DFT results

## amorphous In-Ga-Zn oxide (In:Ga:Zn = 1:2:1), O atom (bonded to 1 In and 2 Ga; 2.82 Å from the defect) at interstitial H (charge +1; as a hydroxyl; nearest metals Zn at 2.4 Å, In at 2.6 Å, In at 2.6 Å, Ga at 2.9 Å and Ga at 3.0 Å)
r2SCAN meta-GGA results
remark: such values missed their lab check; a learned potential made the glass
¹⁷O quadrupolar coupling constant C_Q: 5.53 MHz
η (EFG): 0.17